DFT results

Within GGA-PBEsol, the Hf2TaIr(110) surface (space group P4/mmm) (6.9 Å thick layer) is found to have an E_vac − EF of 4.4 eV. Nb2Se3Te (space group P-6m2) was studied in rVV10, where its N(E) within ~0.4 eV of EF equals 0.825 states/eV per atom.